First-principles data

| crystal | space group | case | functional | result |
|---|---|---|---|---|
| rhombohedral CaMgPH | R-3m | - | HSE03 | lowest optical phonon at the zone centre (negative if imaginary) 124.3 cm⁻¹ |
| CdY2PbO6 | R3 | - | HSE06 | lowest optical phonon at the zone centre (negative if imaginary) 97.29 cm⁻¹ |
| tetragonal VIr | - | shear strain of +1.8% between the [110] and [001] directions | PBEsol | lowest optical phonon at the zone centre (negative if imaginary) 176.7 cm⁻¹ |
| orthorhombic MgScInAl | Pmmm | - | PBEsol | lowest optical phonon at the zone centre (negative if imaginary) 141.5 cm⁻¹; electron-phonon coupling constant λ 0.166; electrons' mean free path at 300 K 19.99 nm |